Simulation summary

Crystal	Space group	Case	Theory	Remark	Result
O6 Pb1 Sn2 Sr1	#121	+1.5% biaxial strain in the (100) plane	PBEsol	-	cell volume per atom 13.6 A^3/atom
Co1 Mn2 Mo6 Ni3	#99	-	PET-OMat-S (machine-learned potential)	-	cell volume per atom 13.3 A^3/atom
Ir5Ni	Cmmm	on the lattice of Co5Ni	PBEsol	-	D(E) averaged from about 0.2 eV below to about 0.2 eV above E<sub>F</sub> 0.864 states/eV per atom
GeSiCSn	I212121	+2% uniaxial strain along [010], other dimensions held	HSEsol	-	theoretical energy band gap 0.97 eV
Fe1 Ga1 Mn1 V1	#216	+2.4% uniaxial strain along [111]	PBEsol+DMFT	-	max. long-lived d moment (PM state) 0.740 Bohr magnetons; largest instantaneous d-electron local moment 2.064 Bohr magnetons; mass enhancement m*/m 1.654
Cd4PbTe5	R-3m	-	PET-OMat-S (machine-learned potential)	-	formation energy -0.31 eV/atom
Fe1 Ni4 Rh1	#38	+1% biaxial strain in the (001) plane	PBEsol	-	maximum first-shell bond length around iron 2.567 Å; out-of-plane strain normal to (001) -0.842 %
I3 In1 Zn1	#12	-	optB88-vdW	doubtful: it includes the strain energy of another functional's geometry	formation energy -0.93 eV/atom